- gaseous Sc(NH2)(OEt)2, name: amidodiethoxoscandium: ωB97M-V//ωB97X-D3(BJ) cation relaxation energy (E_relaxed − E_neutral geometry) -0.67 eV
- gaseous CrO2H(NMe2), name: (dimethylamido)hydridodioxochromium: ωB97M-V//ωB97X-D3(BJ) (remark: spin-contaminated) change in cation energy upon geometry optimization from the neutral structure (cation rearranges) -3.41 eV
- gaseous MnEt(CO)4, name: tetracarbonyl(ethyl)manganese: ωB97M-V//ωB97X-D3(BJ) cation relaxation energy (E_relaxed − E_neutral geometry) -0.47 eV
- gaseous Ni(allyl)(hfac), name: (allyl)(hexafluoroacetylacetonato)nickel: ωB97M-V//ωB97X-D3(BJ) change in cation energy upon geometry optimization from the neutral structure (cation rearranges) -0.02 eV, energy of the relaxed anion relative to the anion at the neutral geometry -0.37 eV